- amorphous Al55Si36La9 oxynitride with 38% N: hybrid DFT (HSE06) (remark: a learned potential made the glass) calculated electronic band gap taking tail states into account 4.08 eV
- a-Sn0.53Ga0.29Zr0.18O1.855: DFT (r2SCAN) (remark: a learned potential made the glass) DC dielectric constant 15.7
- a-Ge0.35As0.33Se0.32: r²SCAN with HSE06's shift (remark: a learned potential made the glass; this method failed a lab check: Tauc gap, between like materials) calculated E_Tauc 0.892 eV
- a-Hf0.51Al0.23Sc0.18Zr0.08O1.795: r²SCAN+rVV10 (remark: a learned potential made the glass) ρ 7.089 g/cm3, modulus of elasticity in tension 150 GPa, avg. CN of cations 5.90, average nearest-neighbor bond length 2.055 angstrom, energy of formation -3.63 eV atom⁻¹
- a-Ge0.05As0.24Sb0.05Se0.66: r²SCAN with HSE06's shift (remark: a learned potential made the glass; this method failed a lab check: Tauc gap, between like materials) calculated E_Tauc 1.67 eV
- a-Al0.64Hf0.26Y0.1O1.63: r²SCAN with HSE06's shift (remark: a learned potential made the glass) calculated E_Tauc 5.82 eV, refractive index at 633 nm 1.823
- amorphous Hf52Al40Ta8 oxide: r²SCAN with HSE06's shift (remark: a learned potential made the glass) calculated E_Tauc 5.27 eV, refractive index at 633 nm 1.969
- a-Si0.68Al0.23B0.09O1.84: DFT (r2SCAN) (remark: a learned potential made the glass) DC dielectric constant 4.44
- a-ZrHfOxNy (Zr:Hf = 58:42, O:N = 58:42): r²SCAN+rVV10 (remark: a learned potential made the glass) ρ 7.425 g/cm3, modulus of elasticity in tension 160 GPa, avg. CN of cations 6.03, average nearest-neighbor bond length 2.147 angstrom, energy of formation -2.81 eV atom⁻¹
- amorphous Al64La28Nb8 oxide: r²SCAN+rVV10 (remark: a learned potential made the glass) ρ 4.395 g/cm3, modulus of elasticity in tension 105 GPa, avg. CN of cations 5.27, average nearest-neighbor bond length 2.088 angstrom, energy of formation -3.37 eV atom⁻¹
- amorphous Sn5Se95: DFT (r2SCAN) (remark: a learned potential made the glass) DC dielectric constant 10.2
- a-SiYOxNy (Si:Y = 72:28, O:N = 48:52): r²SCAN with HSE06's shift (remark: a learned potential made the glass) calculated E_Tauc 4.65 eV, refractive index at 633 nm 1.935
- amorphous Sb27Ge17Te50Se6: r²SCAN with HSE06's shift (remark: a learned potential made the glass; this method failed a lab check: Tauc gap, between like materials) calculated E_Tauc 0.693 eV
- a-Nb0.36Hf0.34Zr0.3O2.18: r²SCAN with HSE06's shift (remark: a learned potential made the glass) calculated E_Tauc 4.55 eV, refractive index at 633 nm 2.151
- a-Ge0.09Sb0.32Se0.28S0.31: r²SCAN with HSE06's shift (remark: a learned potential made the glass; this method failed a lab check: Tauc gap, between like materials) calculated E_Tauc 1.67 eV
- a-Si0.46Mg0.22Al0.17Zr0.15O1.695: r²SCAN with HSE06's shift (remark: a learned potential made the glass) calculated E_Tauc 5.79 eV, refractive index at 633 nm 1.658
- a-Sb0.51Se0.13S0.36: r²SCAN+rVV10 (remark: a learned potential made the glass) ρ 4.790 g/cm3, modulus of elasticity in tension 22.2 GPa, mean number of nearest neighbours 2.61, average nearest-neighbor bond length 2.621 angstrom, energy of formation -0.131 eV atom⁻¹
- Fe0.78Ni0.12Ta0.1 metallic glass: DFT (r2SCAN) (remark: a learned potential made the glass) ρ 9.131 g/cm3, mean number of nearest neighbours 12.7, average nearest-neighbor bond length 2.617 angstrom, energy of formation 0.106 eV atom⁻¹
- a-Si0.8P0.14Al0.06O2.04: DFT (r2SCAN) (remark: a learned potential made the glass) DC dielectric constant 4.01
- a-Ge0.13Te0.37Se0.5: DFT (r2SCAN) (remark: a learned potential made the glass) DC dielectric constant 17.6
- a-Sn0.38Zn0.29Al0.25Ga0.08O1.545: r²SCAN+rVV10 (remark: a learned potential made the glass) ρ 5.526 g/cm3, modulus of elasticity in tension 121 GPa, avg. CN of cations 5.05, average nearest-neighbor bond length 1.977 angstrom, energy of formation -2.08 eV atom⁻¹
- a-Si0.69Y0.31O1.845: r²SCAN with HSE06's shift (remark: a learned potential made the glass) calculated E_Tauc 6.62 eV, refractive index at 633 nm 1.645
- Fe0.65Nb0.06B0.24P0.05 metallic glass: DFT (r2SCAN) (remark: a learned potential made the glass) ρ 7.232 g/cm3, mean number of nearest neighbours 11.9, average nearest-neighbor bond length 2.461 angstrom, energy of formation -0.0727 eV atom⁻¹
- a-LaYOxNy (La:Y = 79:21, O:N = 62:38): r²SCAN with HSE06's shift (remark: a learned potential made the glass) calculated E_Tauc 2.82 eV, refractive index at 633 nm 2.370